DFT results

Within PBEsol on HSE06 geometries, the Va<sub>La</sub>-Si<sub>La</sub> complex in hexagonal La<sub>2</sub>O<sub>3</sub> (charge -1, spin 1/2, about C1 symmetry, nucleus: La with 7 O at 2.26 to 2.93 Å, 2.51 Å from the atom with the most spin) (remark: this charge is never the stable one; the isotropic part lacks core polarization) is found to have an isotropic ¹³⁹La hyperfine coupling a of -14.4 MHz and an axial ¹³⁹La hyperfine coupling b (A∥ = a + 2b) of 2.44 MHz.
The La<sub>Zr</sub>-La<sub>Zr</sub> complex in ordered Hf<sub>0.5</sub>Zr<sub>0.5</sub>O<sub>2</sub> (Pc) (polar orthorhombic phase, Hf and Zr in alternate (001) planes, charge -1, spin 1/2, about C1 symmetry, nucleus: La with 8 O at 2.23 to 2.97 Å, part of the defect, 5.79 Å from the atom with the most spin) was studied in PBEsol on HSE06 geometries (remark: this charge is never the stable one; the isotropic part lacks core polarization), where its isotropic ¹³⁹La hyperfine coupling a equals -0.86 MHz and its axial ¹³⁹La hyperfine coupling b (A∥ = a + 2b) equals 0.51 MHz.
Within r²SCAN on HSE06 geometries, La on Al's site next to Y on Al's site in alpha-Al2O3 (R-3c) (charge +2, spin 1, about C1 symmetry, nucleus: La with 10 O at 2.14 to 2.97 Å, part of the defect, 4.21 Å from the atom with the most spin) (remark: the isotropic part lacks core polarization) is found to have an isotropic ¹³⁹La hyperfine coupling a of 78.2 MHz and an axial ¹³⁹La hyperfine coupling b (A∥ = a + 2b) of 24.6 MHz.